Computed values

formula, space group, functional, result
MoRu2Zn, P4/mmm, DFT (r2SCAN), N_4d(E_F) of Mo in states/(eV·Mo atom) 1.07; N_4d(E_F) of Ru in states/(eV·Ru atom) 0.58; N_3d(E_F) of Zn in states/(eV·Zn atom) 0.018
YPd2Zn, P63/mmc, DFT (r2SCAN), N_4d(E_F) of Y in states/(eV·Y atom) 0.75; N_4d(E_F) of Pd in states/(eV·Pd atom) 0.11; N_3d(E_F) of Zn in states/(eV·Zn atom) 0.009
Nb12Sn3Te, Pmmm, DFT (r2SCAN), N_4d(E_F) of Nb in states/(eV·Nb atom) 1.21; N_5s(E_F) of Sn in states/(eV·Sn atom) 0.028; N_5p(E_F) of Sn in states/(eV·Sn atom) 0.24; N_5s(E_F) of Te in states/(eV·Te atom) 0.019; N_5p(E_F) of Te in states/(eV·Te atom) 0.080
SrZnSb2, Pnma, r2SCAN+rVV10, N_4d(E_F) of Sr in states/(eV·Sr atom) 0.068; N_3d(E_F) of Zn in states/(eV·Zn atom) 0.001; N_5s(E_F) of Sb in states/(eV·Sb atom) 0.001; N_5p(E_F) of Sb in states/(eV·Sb atom) 0.048
CaIrInGa, C2/m, DFT (r2SCAN), N_3d(E_F) of Ca in states/(eV·Ca atom) 0.30; N_5d(E_F) of Ir in states/(eV·Ir atom) 0.46; N_5s(E_F) of In in states/(eV·In atom) 0.063; N_5p(E_F) of In in states/(eV·In atom) 0.45; N_4s(E_F) of Ga in states/(eV·Ga atom) 0.052; N_4p(E_F) of Ga in states/(eV·Ga atom) 0.45
Hf4GeC2As, P-6m2, DFT (r2SCAN), N_5d(E_F) of Hf in states/(eV·Hf atom) 0.47; N_4s(E_F) of Ge in states/(eV·Ge atom) 0.006; N_4p(E_F) of Ge in states/(eV·Ge atom) 0.12; N_2p(E_F) of C in states/(eV·C atom) 0.040; N_4s(E_F) of As in states/(eV·As atom) 0.005; N_4p(E_F) of As in states/(eV·As atom) 0.22
MgRuO4, P21/c, DFT (r2SCAN), N_4d(E_F) of Ru in states/(eV·Ru atom) 0.26; N_2p(E_F) of O in states/(eV·O atom) 0.11
ScZrZn6, Amm2, DFT (r2SCAN), N_3d(E_F) of Sc in states/(eV·Sc atom) 0.84; N_4d(E_F) of Zr in states/(eV·Zr atom) 0.93; N_3d(E_F) of Zn in states/(eV·Zn atom) 0.011
TaNb2Mo5, I4/mmm, DFT (r2SCAN), N_5d(E_F) of Ta in states/(eV·Ta atom) 0.33; N_4d(E_F) of Nb in states/(eV·Nb atom) 0.34; N_4d(E_F) of Mo in states/(eV·Mo atom) 0.48
TaNi6In, P4/mmm, DFT (r2SCAN), N_5d(E_F) of Ta in states/(eV·Ta atom) 0.088; N_3d(E_F) of Ni in states/(eV·Ni atom) 0.10; N_5s(E_F) of In in states/(eV·In atom) 0.022; N_5p(E_F) of In in states/(eV·In atom) 0.18
La2Ag2Zn15, R-3m, DFT (r2SCAN), N_5d(E_F) of La in states/(eV·La atom) 1.08; N_4f(E_F) of La in states/(eV·La atom) 0.11; N_4d(E_F) of Ag in states/(eV·Ag atom) 0.038; N_3d(E_F) of Zn in states/(eV·Zn atom) 0.008
LaPd5Sn2, Immm, DFT (r2SCAN), N_5d(E_F) of La in states/(eV·La atom) 0.38; N_4f(E_F) of La in states/(eV·La atom) 0.044; N_4d(E_F) of Pd in states/(eV·Pd atom) 0.30; N_5s(E_F) of Sn in states/(eV·Sn atom) 0.071; N_5p(E_F) of Sn in states/(eV·Sn atom) 0.67